CdSiSb2 (I-42d) by r2SCAN+rVV10 -> quadrupole coupling size (Sb) 310 MHz, highest NQR line (Sb) 85.6 MHz
Na2BSO4F3 (#2) by DFT (r2SCAN) -> quadrupole coupling size (S) 8.71 MHz, highest NQR line (S) 4.36 MHz
Na3Sr3AlAs4 (#186) by r2SCAN+rVV10 -> quadrupole coupling size (Sr) 23.3 MHz, highest NQR line (Sr) 3.69 MHz, field gradient Vzz (Al) 0.90 ×10²¹ V/m², field gradient's asymmetry (Al) 0.00, quadrupole coupling size (Al) 3.20 MHz, highest NQR line (Al) 0.959 MHz
ThReB4 (Cmmm) by DFT (r2SCAN) -> quadrupole coupling size (Re) 131 MHz, highest NQR line (Re) 35.3 MHz
Sc12Cu6Ga (#204) by DFT (r2SCAN) -> quadrupole coupling size (Cu) 40.8 MHz, highest NQR line (Cu) 23.4 MHz, field gradient Vzz (Ga) 0.00 ×10²¹ V/m²
LiInSe2 (lithium selenoindate) (#33) by r2SCAN+rVV10 -> quadrupole coupling size (In) 11.9 MHz, highest NQR line (In) 1.90 MHz
Y2PdGeSi (#12) by DFT (r2SCAN) -> quadrupole coupling size (Ge) 47.4 MHz, highest NQR line (Ge) 7.49 MHz, field gradient Vzz (Si) 2.37 ×10²¹ V/m², field gradient's asymmetry (Si) 0.66
Ba2Ni2Ag (#71) by DFT (r2SCAN) -> quadrupole coupling size (Ni) 17.8 MHz, highest NQR line (Ni) 9.56 MHz, field gradient Vzz (Ag) -15.2 ×10²¹ V/m², field gradient's asymmetry (Ag) 0.53